In dopant on the Si lattice site at the Shockley partial with 90° between its line and Burgers vector in Si (space group Fd-3m, cubic) (Burgers vector 1/6⟨112⟩, line along ⟨110⟩, glide plane (111), core structure: glide set, with the single-period reconstruction, one defect per 15.4 Å of line) was studied in dielectric-dependent r²SCAN hybrid on r²SCAN geometries (remark: the same calculation in r2SCAN missed its lab check), where its binding energy to the dislocation in charge state -1 (positive = attractive) equals 0.73 eV.